Computed values

Task: estimate the PBEsol result for the (010) surface of Hg2Zn2S3Se (Cm) (8.0 Å film).
Answer: electron affinity 4.4 eV